We ran DFT (PBEsol) on orthorhombic S2SeZn3 [Immm] and found that its average volume per atom is 17 Å³/atom. We ran PET-MAD-S 1.6 (machine-learned potential) on GaAl2As3 [I-4m2] (+1% uniaxial strain along [001]) and found that its E_strained − E_unstrained is 0.521 meV per atom and its uniaxial stress (+ tensile, − compressive) is 0.731 GPa.